Computed values

## TiN (100), bare, bis(cyclopentadienyl)dihydridomolybdenum adsorbed on a full inhibitor layer of aniline (bound by aniline → C6H6N* + ½ H2; 4.5 per nm²), 1.78 nm² cell
optB88-vdW//r2SCAN+rVV10 results
remark: not checked against measurements; its electronic state is in doubt
adsorption energy for molecular (undissociated) adsorption, negative if favorable: -0.65 eV

## pseudomorphic Mo film on Pd(111)
RPBE results
remark: the same calculation in r2SCAN+rVV10 missed its lab check on wetting; the slab's magnetism may be an artefact
energy per atom to add ML 1, referenced to strain-free bulk metal (negative if wetting): 0.64 eV
differential formation energy per atom of monolayer 2 (reference: unstrained bulk metal): 0.19 eV
differential formation energy per atom of monolayer 3 (reference: unstrained bulk metal): 0.32 eV
first-monolayer wetting energy per unit area relative to the bulk metal (negative = wetting): 1.50 J m⁻²
adsorption energy per atom of the first monolayer, free-atom reference (positive = exothermic): 5.01 eV
energy per film atom to move the first monolayer from on top of the substrate to just below its top layer: -0.91 eV

## Au, Au-vacancy-assisted migration of Au-site Ge, path: the lowest for long-range travel
RPBE results
E_m: 0.36 eV

## perovskite-type BaTiO3, (110) film at 0% biaxial strain, space group R3m, pseudocubic axes a ≤ b
PBEsol on r2SCAN+rVV10 geometries results
remark: not checked against measurements
mean Z*_aa(Ba): 2.79 e
mean Born effective charge Z*_bb of Ba: 2.79 e
average Born effective charge of Ba along the c axis: 2.79 e
mean Z*_aa(Ti): 6.15 e
mean Born effective charge Z*_bb of Ti: 6.15 e
average Born effective charge of Ti along the c axis: 6.18 e

## InAs, B_As center, with the pure elements as reservoirs
r2SCAN+rVV10 with HSE06 band edges results
remark: not checked against measurements
midgap formation energy: 3.56 eV
most stable charge state with the Fermi level at midgap: -1 e

## the reaction CH3O* → CH3* + O* on Si-terminated PtSi(011) (axes b < a < c)
RPBE//rev-vdW-DF2 results
forward activation barrier from the adsorbed reactant: 2.18 eV

## amorphous Al2O3 with 7.2 OH per nm², trichloro(cyclopentadienyl)hafnium adsorbed, 1.11 nm² cell
transition-state theory on ωB97M-V//r2SCAN+rVV10 results
remark: not checked against measurements; includes a surface proton's move; one patch of a glass that a learned potential made; the slab has a lower form
activation energy of non-dissociative desorption at 250 °C (Arrhenius): 1.91 eV
base-10 logarithm of the rate constant for desorption of the intact molecule in s⁻¹ at 150 °C: -3.8
base-10 logarithm of the rate constant for desorption of the intact molecule in s⁻¹ at 250 °C: 0.6
base-10 logarithm of the rate constant for desorption of the intact molecule in s⁻¹ at 350 °C: 3.5
base-10 logarithm of the rate constant for desorption of the intact molecule in s⁻¹ at 450 °C: 5.6

## reaction P2* → 2 P* on Al-terminated γ-TiAl(110)
rev-vdW-DF2 results
remark: not checked against measurements
reaction energy relative to isolated adsorbed species, without coadsorbate interactions: 0.13 eV

## a-SiN:H with 20 at.% H (Si44N62H26 model), reaction Si-H + NH3 → Si-NH2 + H2 of one molecule with one Si-H bond, at one 1.48 Å bond picked for a low transition state, with the attacked Si bonded to H at 1.48, N at 1.72, N at 1.73 and N at 1.75 Å, and the leaving H to 1 Si
transition-state theory on r2SCAN+rVV10 results
remark: not checked against measurements; the glass is a bond-switching model; may be several orders of magnitude too high; the highest of 2 saddles; rough, as the saddle's unstable mode wasn't resolved; no tunnelling or back reaction
log10 of the reaction rate constant k in s⁻¹ at 25 °C, starting from the molecular precursor state beside the bond: 2.3
common logarithm of the rate per bond in s⁻¹ at sorption equilibrium with 1 bar of gas at 25 °C: -12.2

## SiO2 (amorphous, OH coverage 4.1 nm⁻²), reaction O-H* + Si2H6 → O-SiH2(SiH3)* + H2 (first ligand exchange), 1.45 nm² cell
HSE06-D3(BJ)//r2SCAN+rVV10 results
remark: not checked against measurements; one patch of a glass that a learned potential made
ΔE_ads of the pre-reaction complex (negative when bound): -0.66 eV
overall reaction energy ΔE (isolated reactants → isolated products): -1.01 eV
E_rxn at the preferred site among those considered (non-interacting reactants to non-interacting products): -1.08 eV
ΔE (separated reactants → adsorbed products, before desorption): -1.07 eV
desorption energy of the gas-phase product: 0.06 eV

## gaseous CoH2, name: cobalt dihydride
ωB97X-D3(BJ) results
zero-point vibrational energy: 0.279 eV

## gaseous [CuF]2, name: copper monofluoride dimer
binary-encounter-Bethe (BEB) theory on Hartree-Fock orbitals with an ωB97M-V threshold results
remark: not checked against measurements; its ionization threshold is unsure; Hartree-Fock's electronic state may differ from DFT's
total cross section for ionization by electron impact at 70 eV: 7.27 Å²
total cross section for ionization by electron impact at 100 eV: 7.98 Å²
total cross section for ionization by electron impact at 200 eV: 7.99 Å²
total cross section for ionization by electron impact at 500 eV: 5.93 Å²
total cross section for ionization by electron impact at 1000 eV: 4.01 Å²

## amorphous InGaZnO4, Zn atom (with a share of the trapped electrons; neighbours O at 1.93, 1.99 and 2.12 Å; nearest metal In at 2.69 Å; 2.92 Å from the defect) at interstitial H (charge -1; as a hydroxyl; nearest metals Ga at 2.5 Å, In at 2.6 Å, Zn at 2.8 Å, Zn at 2.9 Å and In at 3.1 Å)
DFT-r2SCAN results
remark: such values missed their lab check; a learned potential made the glass; it may ionize in a larger cell; metals trap two of the electrons, and in HSE06 such forms are almost never as stable as charge +1
⁶⁷Zn quadrupolar coupling constant C_Q: 32.9 MHz
EFG asymmetry parameter η: 0.63

## O vacancy near the (0001)-oriented 4H-SiC/Al2O3 interface, 0.5 Å into the amorphous Al2O3 from interface 2, the C face, (000-1), of 4H-SiC against Al2O3, at a site bonded to 1 Al + 1 C
HISS results
remark: one site in one model; one charge is only metastable; a lower structure may be missing; the same calculation in HSE06 missed its lab check
(+2/+1) charge transition level above the VBM of 4H-SiC: -0.32 eV

## amorphous oxide with a metal composition of In:Ga:Zn = 3:1:1, O atom (bonded to 1 In and 3 Zn; 2.67 Å from the defect) at an O vacancy holding two H (charge 0; as two H on metals; the missing O was bonded to 1 In and 3 Zn; nearest metals Zn at 1.9 Å, Zn at 2.1 Å, In at 2.1 Å, Zn at 2.8 Å and Zn at 3.3 Å)
HSE06 on r2SCAN geometries results
remark: such values missed their lab check; a learned potential made the glass
C_Q (e²qQ/h) of ¹⁷O: 2.03 MHz

## HfSiO4 (space group I41/amd), interstitial B
DFT-HSE06 results
nearest-neighbour distance d_NN of B (neighbour: O), charge +3: 1.47 Å
nearest-neighbour distance d_NN of B (neighbour: O), charge +1: 1.40 Å
nearest-neighbour distance d_NN of B (neighbour: O), charge -1: 1.34 Å
nearest-neighbour distance d_NN of B (neighbour: O), charge -2: 1.43 Å
nearest-neighbour distance d_NN of B (neighbour: O), charge -3: 1.46 Å

## ordered In<sub>0.125</sub>Al<sub>0.875</sub>N (space group Cm, #8), erbium dopant on an indium site, chemically ordered alloy
DD-RSH-CAM results
remark: a charge may not be stable
upper limit of the stable charge-state range: 2 e

## bare W(110), reaction [C2H3O2]* + Ta(NMe2)5 → NMe2* + [C2H3O2]Ta(NMe2)4* (Ta(NMe2)5 = pentakis(dimethylamido)tantalum) at a full inhibitor layer of acetic acid (bound by AcOH → C2H3O2* + ½ H2; 7.4 per nm²), 1.48 nm² cell, gas at 10 Pa
transition-state theory on rev-vdW-DF2//r2SCAN+rVV10 results
remark: not checked against measurements; a surface atom is drawn up, over an unknown barrier; from a constrained structure, not a true saddle; the final products' energy is unknown; with estimated vibrations
log10 of the net turnover frequency in s⁻¹ at 150 °C, neglecting competing reactions: -95.5
log10 of the net turnover frequency in s⁻¹ at 250 °C, neglecting competing reactions: -78.4
log10 of the net turnover frequency in s⁻¹ at 350 °C, neglecting competing reactions: -66.8

## Mo2N (space group I41/amd), randomly placed Si atoms on Mo sites, 6.2 per 100 lattice sites, or 9% of the Mo sites, atoms at rest, averaged over directions
PBEsol + Kubo-Greenwood results
remark: not checked against measurements; the perfect host distorts too; even the perfect host changes shape in PBEsol, so it may not keep this structure; a cell changed shape, which a film might not allow
ρ_res: 107 micro-ohm cm
ρ_res/c (c = defect concentration): 17 μΩ cm per % of sites

## antipolar orthorhombic (Pbca) HfO2 with Si on 6.25% of the cation sites, clamped to the polar phase's (111) plane at -1% biaxial strain, in its own lowest orientation, one quasi-random Hf30Si2O64 cell
HSE06 on r2SCAN+rVV10 geometries results
remark: not checked against measurements
computed VBM–CBM gap (counting any defect levels): 5.6 eV

## Hf0.5Zr0.5O2 (polar orthorhombic, No. 29) doped with Ca and Nb on 6.25% and 12.5% of the cation sites respectively, stress-free, one quasi-random Hf13Zr13Nb4Ca2O64 cell
DFT-PBEsol results
average clamped static dielectric constant: 26.8
static dielectric constant for E ∥ a (long axis), clamped cell: 23.4
κ along b (static, fixed strain): 29.8
low-frequency dielectric constant along [001], the polar axis, at constant strain: 27.3

## aqueous equilibrium [ZrF2(OH)2(H2O)2] + HF + H2O ⇌ [ZrF3(OH)(H2O)4]
r2SCAN-D4/SMD//B3LYP-D4 with no outer waters results
remark: not checked against measurements, and ωB97M-V/SMD's mean absolute error on binding constants is 8.1 log units
base-10 logarithm of the equilibrium constant at 25 °C: 5.8

## Zr(NMe2)4 adsorbed on bare monoclinic ZrO2(-111), coverage 0.75 per nm², intact
HSE06-D3//r2SCAN+rVV10 results
remark: not checked against measurements; at best metastable, as a reacted form is lower in r2SCAN+rVV10
E_ads (negative for stable adsorption): -3.96 eV

## Si, Ni_Si center, charge +1, spin 1/2, about C3v symmetry, nucleus: Ni with 4 Si at 2.28 to 2.29 Å, part of the defect and with the most spin
DFT-HSE06 results
remark: transition-metal guests' couplings missed their lab check; sensitive to the k-mesh; much of the isotropic part may be the PAW potential's error; rough, as it's sensitive to the k-mesh; the orbital term is left out, and may be large
⁶¹Ni principal hyperfine coupling constant of smallest magnitude: 38.0 MHz
⁶¹Ni principal hyperfine coupling constant of intermediate magnitude: 38.0 MHz
largest-magnitude principal value of the ⁶¹Ni hyperfine tensor: -48.2 MHz
core spin-polarization part of the ⁶¹Ni Fermi contact interaction: 18.0 MHz

## silicon dangling bond back-bonded to three nitrogen atoms near the interface of Si3N4 on polar GaN faces, 1.0 Å into the amorphous Si3N4 from interface 2, the N face, (000-1), of GaN against Si3N4, total charge 0, reaction: Si-H + HF → Si-F + H2
RPBE + transition-state theory with a kT/h prefactor results
remark: one path at one site in one model; not checked against measurements
decadic logarithm of the forward rate constant in 1/s, corrected for zero-point energy, at 125 °C: -9.8
decadic logarithm of the forward rate constant in 1/s, corrected for zero-point energy, at 400 °C: -0.3
log10 of the ZPE-corrected reverse rate constant in s⁻¹ at 125 °C: -5.9
log10 of the ZPE-corrected reverse rate constant in s⁻¹ at 400 °C: 2.0

## ZnO, Pd_Zn center, net spin 2 μB at charge +2 and 3 μB at charge +1
DD-r2SCAN results
offset ΔQ of the potential energy curve minima for charge states +2 and +1: 7.14 amu^½ Å
largest atomic displacement between the +2 and +1 charge states: 0.89 Å

## asymmetric 53° grain boundary (-3 -15 1)/(-1 -15 3) in C49 ZrSi2
DFT-r2SCAN results
remark: not checked against measurements; a lower structure may exist
grain boundary energy: 1.28 J m⁻²

## free pair of neutral strontium and tantalum atoms, lowest electronic state found, relative to the separate atoms
scalar-relativistic ωB97M-V results
remark: not checked against measurements
interaction energy at a separation of 0.8 Å: 577.1 eV
interaction energy at a separation of 0.9 Å: 358.4 eV
interaction energy at a separation of 1 Å: 227.1 eV

## amorphous oxide with a metal composition of In:Ga:Zn = 1:2:1, O atom (bonded to 1 In, 2 Ga and 1 Zn at 1.85 to 2.24 Å) (the lower in coupling of 2 such), defect-free, quenched sample 1
r2SCAN with semicore states results
remark: such values missed their lab check; a learned potential made the glass
C_Q (e²qQ/h) of ¹⁷O: -2.27 MHz

## an extra Li atom in amorphous Ta4N5, relaxed from the largest voids, mean over sites
DFT-r2SCAN results
remark: a learned potential made the glass
Q_B(Li) at the TS of the lowest-E_a hop: 0.86 e
Bader volume of Li at the transition state of the easiest hop: 2.9 Å3
magnetic moment of Li at the saddle point of the lowest-barrier hop: 0.0 μB
nearest-neighbor distance of Li at the saddle point of the lowest-barrier hop: 1.92 Å

## Al(N(CH3)2)F2 adspecies on the (110) surface of Al/Ni-terminated NiAl
optB88-vdW//rev-vdW-DF2 results
remark: the same calculation in rev-vdW-DF2 missed its lab check on binding energies
G_ads (harmonic), 10 Pa, 200 °C: -0.93 eV
G_ads (harmonic), 10 Pa, 300 °C: -0.64 eV
G_ads (harmonic), 10 Pa, 400 °C: -0.35 eV

## hexagonal AlN (space group P63mc, hexagonal), N PKA, wurtzite structure, bonded to 4 Al, 192-atom cell at 0 K, kicked along [0.45 -1 0.55 0.56], 32° from pointing at a bonded neighbour, on a line that passes 1.0 Å from the Al atom 1.6 Å ahead, one trajectory after a recoil of 22.6 eV
r2SCAN molecular dynamics results
PKA kinetic energy at t = 26.71 fs: 1.98 eV
PKA kinetic energy at t = 38.42 fs: 2.51 eV
PKA kinetic energy at t = 58.34 fs: 0.05 eV
PKA kinetic energy at t = 87.94 fs: 0.24 eV
PKA kinetic energy at t = 132.23 fs: 0.20 eV
PKA kinetic energy at t = 195.26 fs: 0.27 eV